Computed values

Si(OEt)4 adsorbed on bare C54-TiSi2(001) (not dissociated, surface concentration 0.64E14 cm-2) was studied in r²SCAN+rVV10 (remark: the thin slab distorts; the surface is metastable, as it has a lower form), where its surface distortion energy equals 0.41 eV, its ΔE<sub>def</sub> of the adsorbate equals 4.50 eV, its ΔE<sub>int</sub> of the deformed adsorbate and slab equals -6.85 eV and its non-local dispersion part of the adsorption energy equals -0.86 eV.

The reaction O-H* + Ru(EtCp)2 → O-Ru(EtCp)* + EtCpH (Ru(EtCp)2 = bis(ethylcyclopentadienyl)ruthenium) at a full inhibitor layer of acetic acid (bound by AcOH + OH* → C2H3O2* + H2O; 3.4 per nm²), less one molecule per cell, on amorphous SiO2 with 4.1 OH per nm² (1.45 nm² cell, gas at 10 Pa) was studied in transition-state theory on HSE06-D3(BJ)//r²SCAN+rVV10 (remark: not checked against measurements; one patch of a glass that a learned potential made; the slab has a lower form; with estimated vibrations), where its activation energy of the reaction from the adsorbed state, from the local Arrhenius slope at 250 °C equals 2.24 eV, its base-10 logarithm of the unimolecular rate constant from the adsorbed state in s⁻¹ at 250 °C equals -10.6, its lg(k<sub>rev</sub>/s⁻¹), T = 250 °C equals 6.1, its −k<sub>B</sub> d ln k<sub>des</sub>/d(1/T) of the gaseous product at 250 °C equals 1.04 eV, its log10(k<sub>des</sub>/s⁻¹) of the gaseous product at 250 °C equals 7.7 and its log10 of the reaction probability per impingement at T = 250 °C equals -21.8.

the V_O-2H complex in a-GaZnO with Ga:Zn = 1:2 (n = 7 electron-trap sites, E<sub>F</sub> = E<sub>CBM</sub>) was studied in DD-PBE0 (remark: a learned potential made the glass; not checked against measurements), where its sites stable in the 0 charge state, as a share of all sites equals 100 %.

Within rev-vdW-DF2, CF<sub>3</sub>C(O)<sub>2</sub>CHC(O)CF<sub>2</sub>O* → CF<sub>2</sub>C(O)CHC(CF<sub>3</sub>)(O)O* + O* on Cu(111) is found to have a length of the breaking C-O bond in the transition state of 2.44 Å, a magnitude of the imaginary frequency at the transition state in the rigid-slab approximation of 95 cm^-1, a Bader charge on the adsorbate in the transition state (net) of -2.45 e and a ΔZPE‡ (forward) of -0.06 eV.